Computed values

With PBEsol+U, we obtain for Ti4Ni4In2BiSb (I-4) an energy of mixing from Ti2Ni2InSb and Ti2Ni2InBi in the I-42d structure of 0.635 meV/atom.